Simulation summary

the coincidence interface of Si-terminated CoSi2(111) with bcc Ta(110), matched at 5:8 surface cells, rotated by 24.7°, Ta strained by 0.5% and -1.5% by r2SCAN (remark: an idealized interface) -> nearest-neighbor Co-Ta distance across the interface 2.75 Å, nearest-neighbor Si-Ta distance across the interface 2.46 Å